Formula & Symmetry & System & Method & Highest long-lived on-site d-electron moment in the paramagnetic (PM) phase [μ_B] & Maximum equal-time d-shell moment [μ_B] \\
\hline
Fe$_{2}$Pt$_{2}$PdNi$_{2}$(001) & No. 12 & thickness t = 11.7 Å & PBEsol+DMFT & 3.007 & 3.108 \\